| Formula | System | Theory | Remark | Result |
|---|---|---|---|---|
| o-ZrO2 (Pca2₁, polar) | biaxial strain -2% in the (101) film plane, domain-wall-free polarization switching through the t-phase | HSE06 on r2SCAN+rVV10 geometries | - | computed E_gap (at the transition state) 5.96 eV |
| Li/Ta co-substituted wurtzite GaN with cation-site fractions of 4.17% Li and 4.17% Ta | zero pressure, one Ga44Li2Ta2N48 SQS | DFT (r2SCAN) | the same calculation in HSE06 missed its lab check | computed E_gap (counting any defect levels) 2.13 eV |
| antipolar orthorhombic (Pbca) ZrO2 with Zn on 6.25% of the cation sites and Mo on 6.25% of the cation sites | stress-free, one quasi-random Zr28Zn2Mo2O64 cell | DFT (r2SCAN) | not checked against measurements | computed E_gap (counting any defect levels) 2.15 eV |
| Al-doped rocksalt Zn0.67Mg0.33O with Al on 8.33% of cation sites and charge-compensating cation vacancies on 4.17% | zero pressure, one Zn26Mg16Al4O48 SQS | r2SCAN+rVV10 | the same calculation in HSE06 missed its lab check | computed E_gap (counting any defect levels) 2.56 eV |
| Li-substituted polar orthorhombic Hf0.5Zr0.5O2 with Li on 6.25% of cation sites and 4.69% of the O sites vacant to compensate it | no applied stress, one quasirandom Hf15Zr15Li2O61 supercell, lowest-energy route found for polarity inversion of 32 f.u., path unconstrained | HSE06 on r2SCAN+rVV10 geometries | the polar phase is strongly distorted | computed E_gap (at the transition state) 5.54 eV |
| Sr+Ge co-substituted rocksalt GaN (cation-site fractions: 4.17% Sr, 4.17% Ge) | zero pressure, one Ga44Sr2Ge2N48 SQS | HSE06 on r2SCAN+rVV10 geometries | this method missed its lab check | computed E_gap (counting any defect levels) 1.50 eV |
| layered hexagonal (held flat) ZnO with Sc on 8.33% of the cation sites and compensating vacancies on 4.17% of the cation sites | stress-free, one quasi-random Zn42Sc4O48 cell | HSE06 on r2SCAN+rVV10 geometries | this method missed its lab check | computed E_gap (counting any defect levels) 2.96 eV |
| perovskite BaTiO3 with 2 K for Ba and 1 O vacancy in 8 formula units | lowest arrangement found, stress-free, space group Cm | HSE06 on r2SCAN+rVV10 geometries | not checked against measurements | computed E_gap 3.74 eV |
| wurtzite ZnS with Cd on 4.17% of the cation sites | stress-free, one quasi-random Zn46Cd2S48 cell, lowest unconstrained path found for polarization reversal in 48 formula units | HSE06 on r2SCAN+rVV10 geometries | - | computed E_gap (at the transition state) 3.40 eV |
| Hf0.5Zr0.5O2:(Gd,F) in the polar Pca2₁ phase, 12.5% cation-site Gd and 6.25% anion-site F | fully relaxed, one Hf14Zr14Gd4O60F4 SQS, uniform switching through the tetragonal P4_2/nmc structure | HSE06 on r2SCAN+rVV10 geometries | the tetragonal structure is distorted; 4f levels left out | computed E_gap (at the transition state) 5.75 eV |
| monoclinic (P21/c) HfO2 with La on 6.25% of cation sites and H on 3.12% of anion sites | zero pressure, one Hf30La2O62H2 SQS | DFT (r2SCAN) | not checked against measurements | computed E_gap (counting any defect levels) 4.63 eV |
| tin-doped HfO2 in the polar Pca2_1 phase, Sn on 6.25% of cation sites | coherent with the (111) plane of the polar phase at -2% biaxial strain, in its own most stable orientation, one SQS supercell (Hf30Sn2O64) | r2SCAN+rVV10 | not checked against measurements | computed E_gap (counting any defect levels) 4.60 eV |